Calculated properties

Calculations on an O atom (neighbours Zn at 1.88 Å (which has 4 O), Zn at 1.98 Å (3 O), Zn at 2.04 Å (4 O), In at 2.49 Å (6 O); 2.61 Å from the defect) at an O vacancy holding one H (charge +1; as H on metal; the missing O was bonded to 1 In and 3 Zn; nearest metals Zn at 1.8 Å, Zn at 2.0 Å, In at 2.2 Å, Zn at 2.6 Å and Ga at 3.3 Å) in amorphous-phase InGaZnO4 with HSE06 on r2SCAN geometries (remark: such values missed their lab check; a learned potential made the glass) yield a quadrupole coupling C_Q of ¹⁷O of -1.90 MHz and a field-gradient asymmetry η of 0.43.